Simulation summary

pair of neutral B and Rh atoms in vacuum, state: lowest found, energy reference: free atoms; scalar-relativistic r²SCAN (remark: not checked against measurements); interaction energy (0.9 Å apart) 49.11 eV; interaction energy (1 Å apart) 25.55 eV; interaction energy (1.1 Å apart) 11.94 eV; interaction energy (1.2 Å apart) 4.016 eV; interaction energy (1.3 Å apart) -0.611 eV; interaction energy (1.4 Å apart) -3.250 eV
amorphous In-Ga mixed oxide with a molar In-to-Ga ratio of 1:1, O atom (neighbours In at 2.19 Å (which has 4 O), In at 2.20 Å (5 O), In at 2.21 Å (6 O), In at 2.24 Å (5 O); 2.76 Å from the defect) at an O vacancy (charge 0; the missing O was bonded to 2 In and 1 Ga; nearest metals Ga at 1.7 Å, In at 1.9 Å, In at 2.0 Å, Ga at 3.7 Å and In at 3.7 Å), broadened by 1 eV, energy scale aligned to the experimental peak of ZnO; LAK with a full core hole on r²SCAN geometries (remark: such values missed their lab check; a learned potential made the glass; the structure isn't a minimum in HSE06); onset of the O K-edge absorption (where the cross-section reaches 0.25 Mb) 531.03 eV; centroid of the O K-edge absorption (over 528 to 548 eV) 538.17 eV; peak energy of the O K-edge absorption (1st of 3 peaks) 532.2 eV; peak energy of the O K-edge absorption (2nd of 3 peaks) 535.8 eV; peak energy of the O K-edge absorption (3rd of 3 peaks) 539.3 eV
low-density amorphous InGaZnO₄ (4.75 g/cm³), O atom (bonded to 1 Ga and 2 Zn; 3.74 Å from the defect) at an O vacancy holding one H (charge +1; as H on metal; the missing O was bonded to 3 In; nearest metals In at 1.9 Å, In at 2.1 Å, In at 2.1 Å, Zn at 3.2 Å and Zn at 3.4 Å); r²SCAN (remark: such values missed their lab check; a learned potential made the glass); quadrupole coupling C_Q of ¹⁷O 4.60 MHz; field-gradient asymmetry η 0.89
gas-phase dissociative ionization e⁻ + AlH(NHtBu) → Al(NHtBu)⁺ + H + 2 e⁻; CCSD(T)//ωB97X-D3(BJ) (remark: not checked against measurements); thermochemical threshold energy at 0 K 9.65 eV
a free-standing (001) film of 6 cation layers cut from tetragonal (P42/nmc) HfO2, indexed on a 3.6 × 3.6 × 5.2 Å cell, with 1 × (3 O replaced by 2 N) on each face per 25 Å² cell; r²SCAN+rVV10 (remark: not checked against measurements); energy of the crystal that it was cut from relative to the bulk monoclinic (P21/c) phase 127.8 meV per cation
dissociation of adsorbed CH₃CH(CH₃)OH into adsorbed CH₃CH(CH₂)OH and H on Rh(111); harmonic transition-state theory on r²SCAN+rVV10//rev-vdW-DF2 (remark: the same calculation in rev-vdW-DF2 missed its lab check on barriers; the slab's lower magnetic state isn't used); log10 of the forward rate constant in s⁻¹ (200 °C) 6.9; log10 of the forward rate constant in s⁻¹ (300 °C) 7.8; log10 of the forward rate constant in s⁻¹ (400 °C) 8.5; log10 of the backward rate constant in s⁻¹ (300 °C, per site at unit coverages) 6.8; log10 of the reaction probability per collision from the gas (300 °C) -0.3
reaction Ta(OH)(g) + e⁻ → Ta⁺(g) + OH(g) + 2e⁻; CCSD(T)//ωB97X-D3(BJ) (remark: not checked against measurements; spin-contaminated; an atom's spin-orbit lowering may be too small); thermochemical threshold energy at 0 K 12.43 eV
an adatom of C on free-standing monolayer h-BN; r²SCAN+rVV10 + SOC (remark: such values missed their lab check); transition level above valence band (+1/0) 0.22 eV; transition level relative to the vacuum level (+1/0) -5.82 eV; transition level above valence band (0/-1) 2.89 eV; transition level relative to the vacuum level (0/-1) -3.15 eV; transition level above valence band (-1/-2) 5.15 eV; transition level relative to the vacuum level (-1/-2) -0.90 eV
Al₃Y (space group P6₃/mmc), vacant Al site; r²SCAN + defect scattering theory (remark: not checked against measurements); residual resistivity in the dilute limit (averaged over directions) 38.2 μΩ cm per at.%; residual resistivity in the dilute limit (along a) 49.9 μΩ cm per at.%; residual resistivity in the dilute limit (along c) 14.7 μΩ cm per at.%
gas-phase dissociation BMe2(OSiMe3) → BMe2 + OSiMe3; ωB97M-V//ωB97X-D3(BJ) (remark: not checked against measurements); bond dissociation energy at 0 K 6.47 eV
wurtzite aluminum nitride (space group P6₃mc), As-for-Al substitution, charge -3, spin 1/2, about C1 symmetry, nucleus: N with 4 Al at 1.81 to 2.04 Å, 2.42 Å from the atom with the most spin; HSE06 (remark: this charge is never the stable one); isotropic ¹⁴N hyperfine coupling a 5.58 MHz; axial ¹⁴N hyperfine coupling b (A∥ = a + 2b) 2.16 MHz; quadrupole coupling eQVzz/h of ¹⁴N 0.35 MHz; field-gradient asymmetry η 0.42; net spin on the atom (in its Voronoi cell) 0.040 electrons; net s spin on the atom (in its PAW sphere) 0.002 electrons
aqueous reaction Ge(OH)₃-OH + H₃PO₄ (Ge-O bond cleavage), extra explicit waters: 3, etchant: 1 M, mechanism: associative; ωB97M-V/C-PCM//B3LYP-D4 (remark: this method missed its lab check); Gibbs energy of the reactant complex relative to the separated reactants (25 °C) 6.4 kJ/mol; Gibbs energy of the first transition state relative to the separated reactants (Ge-O forms and H transfer, 25 °C) 25.3 kJ/mol; Gibbs energy of the first intermediate relative to the separated reactants (adduct, 25 °C) 25.8 kJ/mol; Gibbs energy of the second intermediate relative to the separated reactants (adduct, 25 °C) 21.1 kJ/mol; Gibbs energy of the second transition state relative to the separated reactants (Ge-O breaks, 25 °C) 18.6 kJ/mol; Gibbs energy of the product complex relative to the separated reactants (25 °C) 7.5 kJ/mol